Al3Ga3Pt2Pd2La2 (P-3m1) by revTPSS (remark: doubtful: it includes the strain energy of another functional's geometry) => energy of mixing from La2Pd4Ga3Al3 and La2Pt4Ga3Al3 in the P6/mmm structure -4.569 meV/atom